wurtzite AlN (space group P63mc), B on Al's site next to Hf on Al's site, charge -1, C1 symmetry, atom: the defect's B, with 3 N, 1 Al and 1 Hf as neighbours | HSE06 at r2SCAN's lattice (remark: the ground state's spin is unsure) | ω_E (stiffest axis, all other atoms clamped): 724 1/cm
hafnium(IV) oxide (space group Pca21), pair made of a substitutional Mg impurity at the Hf site and a substitutional C impurity at the O site, charge +2, at a 3-fold site of O, C1 symmetry, atom: the defect's C, with 2 O, 2 Hf and 1 Mg as neighbours | DFT-r2SCAN | ω_E (stiffest axis, all other atoms clamped): 1082 1/cm | Einstein wavenumber along the intermediate principal axis (all other atoms fixed): 982 1/cm | ν̃_E (softest axis, all other atoms fixed): 523 1/cm